At the PET-MAD-S 1.6 (machine-learned potential) level, cubic MgBa2H6 [Fm-3m, #225] shows a heat of formation of -0.5 eV per atom. According to r²SCAN, tetragonal Al4NiCuRh6 [I4/mmm, #139] has a heat of formation of -0.8 eV per atom. At the WC level, Lu2Cu2SrPbSe6 [Amm2] shows a heat of formation of -1.3 eV per atom. At the SevenNet-l3i5+D3(BJ) (machine-learned potential) level, a 2D sheet of monoclinic ordered In0.25Ga0.75Se [Cm, #8] (layer number N = 1) shows a heat of formation of -0.5 eV per atom. According to r²SCAN+rVV10, In2MnZr2S6 [C2/m] (remark: not the ground state; doubtful: it includes the strain energy of another functional's geometry) has a heat of formation of -1.3 eV per atom. At the MS0 level, tetragonal CoRuScP2 [I-4m2, #119] (remark: doubtful: it includes the strain energy of another functional's geometry) shows a heat of formation of -0.9 eV per atom. At the PBEsol level, trigonal Ir2Sr2Ba2O9 [P-3m1, #164] shows a heat of formation of -1.9 eV per atom. According to r²SCAN, monoclinic Ag2Au5Pd2 [C2/m, #12] has a heat of formation of -0.1 eV per atom. At the r²SCAN level, monoclinic Ga2Al2CoRuSc3 [Pm, #6] shows a heat of formation of -0.6 eV per atom. According to r²SCAN, HgZn3S3Se [R3m] has a heat of formation of -0.8 eV per atom. According to MACE-MPA-0 (machine-learned potential), thortveitite-type Y2Si2O7 has a heat of formation of -3.4 eV per atom. According to rev-vdW-DF2, triclinic SnAl2I4Br2 [P1, #1] has a heat of formation of -0.9 eV per atom. At the r²SCAN level, BaPdGe [P213] shows a heat of formation of -0.8 eV per atom. At the BLYP level, In2AlPSb2 [Pm] (remark: doubtful: it includes the strain energy of another functional's geometry) shows a heat of formation of -0.3 eV per atom. At the HSE06 level, monoclinic Sn3Pd4Mg2 [C2/m, #12] (remark: doubtful: it includes the strain energy of another functional's geometry) shows a heat of formation of -0.7 eV per atom. According to PET-MAD-S 1.6 (machine-learned potential), c-Zr3N4 [I-43d, #220] has a heat of formation of -1.8 eV per atom. At the SOGGA level, orthorhombic Bi2CaO4 [Fdd2, #43] (remark: doubtful: it includes the strain energy of another functional's geometry) shows a heat of formation of -1.7 eV per atom. According to PBEsol, rhombohedral CuSc5Se2S6 [R3m, #160] has a heat of formation of -1.7 eV per atom. At the AM05 level, monoclinic ordered Sn0.25Ge0.25Si3.5C [Pm, #6] (remark: doubtful: it includes the strain energy of another functional's geometry) shows a heat of formation of 0.3 eV per atom. According to r²SCAN, BaS3 [Aea2] (remark: doubtful: two programs disagree under PBEsol) has a heat of formation of -1.3 eV per atom. According to r²SCAN+D3(BJ), monoclinic Nb2TiSnS8 [Cm, #8] has a heat of formation of -1.1 eV per atom. According to OFR2, tetragonal Pt4Sr2Si3 [I-4m2, #119] (remark: doubtful: it includes the strain energy of another functional's geometry) has a heat of formation of -0.9 eV per atom. According to HSE06, orthorhombic Rh5IrW2 [Amm2, #38] has a heat of formation of -0.4 eV per atom. According to PET-OMat-S (machine-learned potential), hexagonal Bi2IrZr6 [P-62m, #189] has a heat of formation of -0.5 eV per atom.